Within DFT-r2SCAN, a He interstitial defect in TiSi$_{2}$ (Fddd) (lowest-energy site, He coordinated by 1 Ti and 2 Si, host Si pushed off lattice sites) is found to have a lowest of the three local vibrational mode energies of He (host atoms fixed) of 54 meV, a He LVM energy (middle of 3 modes, fixed host) of 62 meV and a highest vibrational mode energy ħω of He (host atoms fixed) of 109 meV.

The bound He–vacancy pair, with the vacancy on the N site, in TiN (Fm-3m) (3 Ti and 3 N around the helium atom) was studied in DFT-r2SCAN, where its lowest of the three local vibrational mode energies of He (host atoms fixed) equals 60 meV, its He LVM energy (middle of 3 modes, fixed host) equals 60 meV and its highest vibrational mode energy ħω of He (host atoms fixed) equals 60 meV.